| formula | space group | theory | calculated E_g^SOC [eV] |
|---|---|---|---|
| RhTa3S6 | P6322, No. 182 | DFT-HSE06 | 0.00 |